First-principles data

LDA predicts that NbSi7C8 (P3m1, no. 156) has a formation enthalpy of -0.14 eV per atom. r²SCAN predicts that Zr2SbAs3S12 (Pm, no. 6) has a formation enthalpy of -0.57 eV per atom. PBEsol predicts that HfZrSi2O8 (I-4m2, no. 119) has a formation enthalpy of -3.28 eV per atom. PBE predicts that Ba2BiPbS6 (C2/m, no. 12) has a formation enthalpy of -0.83 eV per atom. PET-MAD-S 1.6 (machine-learned potential) gives Pb4Bi2PN (Amm2, no. 38) a formation enthalpy of 0.27 eV per atom. SevenNet-0 (machine-learned potential) gives CsAgF2 (R-3m, no. 166) a formation enthalpy of -1.74 eV per atom. LDA+SOC predicts that SbF3 (Pm-3m, no. 221) (remark: doubtful: it includes the strain energy of another functional's geometry) has a formation enthalpy of -2.41 eV per atom. Measurements on SbF3 (orthorhombic, Ama2) find a formation enthalpy of -915.5 kJ/mol (298 K). PBE gives CuNi2AuSn2 (P-3m1, no. 164) a formation enthalpy of -0.06 eV per atom. LDA gives ZrSe2 (P42/nmc, no. 137) (remark: doubtful: it includes the strain energy of another functional's geometry) a formation enthalpy of -1.12 eV per atom. r²SCAN predicts that Sc3AlN4 (P2/c, no. 13) (remark: doubtful: it includes the strain energy of another functional's geometry) has a formation enthalpy of -1.94 eV per atom. PBE predicts that Si3Ge3P8 (Pm, no. 6) has a formation enthalpy of 0.12 eV per atom. SevenNet-l3i5 (machine-learned potential) gives GeTi3C3Sn (Pmmm, no. 47) a formation enthalpy of 0.11 eV per atom.